The point defect Pd_{Si} in Hf2Si (dihafnium silicide) [I4/mcm] (1 of 8 replaced) was studied in MACE-MPA-0 (machine-learned potential), where its ΔE_sub equals 1.08 eV.